Computed values

crystal; system; functional; remark; core-level Hf 4f7/2 binding energy (from the vacuum level of the adsorbate-free surface, calibrated to one measured line) [eV]
bare m-HfO2(001) surface; "surface Hf atom (bonded to 6 O, and to O of the adsorbate; 1.1 Å below the adsorbate-free surface's top heavy atom) beside intact adsorbed Si(OEt)4, coverage 0.95 per nm²"; PBEsol ΔSCF on r2SCAN+rVV10 geometries; "its lab check passed, but had no case like this; the surface is metastable, as it has a lower form; partly dissociated, with a bond stretched by over 18%; its calibration, in a metal, may not carry over; at best metastable, as a reacted form is lower; less sure for a transition metal in a compound"; 22.07